Computed values

formula  system  functional  Pd-N bond length (central atom to ligand) [angstrom]  IAO net atomic charge on the central palladium atom [e]  Bader charge of the central Pd atom [e]
gaseous Pd(iPr-amd)2  iPr-amd: N,N'-diisopropylacetamidinato  PBE0-D3(BJ)  2.040  0.66  0.73